Simulation summary

r²SCAN predicts that fluorite PtAl2(110) under a thin melt-quenched Al2O3 layer (layer with 51 atoms nm⁻², mean of 2 structures, cell cross-section 148 Å²) (remark: a learned potential made the layer) has a mean aluminum–aluminum bond length between added atoms and the underlying surface of 2.81 Å, a mean Al-O nearest-neighbour distance for bonds between added atoms and the substrate of 1.88 Å and a mean Pt-Al nearest-neighbour distance for bonds between added atoms and the substrate of 2.58 Å.